Task: estimate the PBEsol result for Hg2SSe [P-4m2] (+1% uniaxial strain along [001], other dimensions held).
Answer: mean distance to the nearest neighbour 2.593 Å, shortest distance from Se to its first shell of neighbours 2.658 Å and longest distance from Se to its first shell of neighbours 2.658 Å

Task: estimate the PBE result for MgCd₂Zn₃O₆ [#21] (+4.5% shear strain between [100] and [010]).
Answer: mean distance to the nearest neighbour 2.038 Å, shortest distance from Mg to its first shell of neighbours 1.993 Å and longest distance from Mg to its first shell of neighbours 1.999 Å

Q: What does PBEsol give for a two-dimensional crystal of Hf₂TiSe₆ (+1% uniaxial strain in its plane, at right angles to a shortest lattice vector)?
A: The mean distance to the nearest neighbour is 2.584 Å, the height between the outermost atoms is 3.116 Å, the shortest distance from Se to its first shell of neighbours is 2.564 Å, the longest distance from Se to its first shell of neighbours is 2.648 Å and the transverse strain in the plane is -0.191 %.

Task: estimate the PBE result for ScGa₂AlO₆ [#146] (+1.2% shear strain between [11-20] and [1-100]).
Answer: mean distance to the nearest neighbour 1.940 Å, shortest distance from Sc to its first shell of neighbours 2.042 Å and longest distance from Sc to its first shell of neighbours 2.209 Å

Q: What does PBE+D3(BJ) give for SnCdO₂ [#99] (on the lattice of SnZnO2)?
A: The mean distance to the nearest neighbour is 2.199 Å and the mean distance from the Cd site to its 4 nearest neighbours is 2.243 Å.

Task: estimate the PBE result for PbCd₅Se₆ [#156] (+2.4% biaxial strain in the (0001) plane, other dimensions held).
Answer: mean distance to the nearest neighbour 2.752 Å, shortest distance from Pb to its first shell of neighbours 2.941 Å and longest distance from Pb to its first shell of neighbours 3.177 Å

Task: estimate the PBEsol result for InGa₄AlAs₆ [#156] (-1.5% uniaxial strain along [0001], other dimensions held).
Answer: mean distance to the nearest neighbour 2.450 Å, shortest distance from As to its first shell of neighbours 2.429 Å and longest distance from As to its first shell of neighbours 2.602 Å

Q: What does PBEsol give for Cd₄SSe₂Te [#6] (+2.25% biaxial strain in the (010) plane, other dimensions held)?
A: The mean distance to the nearest neighbour is 2.640 Å, the shortest distance from Te to its first shell of neighbours is 2.801 Å and the longest distance from Te to its first shell of neighbours is 2.836 Å.